First-principles data

BaZn2Sb2 [P4/nmm] by r²SCAN → cell parameter a 5.111 Å, lattice parameter c 10.17 Å, volumetric mass density 6.395 g/cc, average nearest-neighbor distance ⟨dNN⟩ 2.930 Å, shortest interatomic contact 2.709 Å
SnSiGe2 [C222, no. 21], neutral Sn antisite on the Ge site (site 1 of 2), 24-atom supercell, elemental reference states by r²SCAN → defect formation enthalpy ΔHf 0.36 eV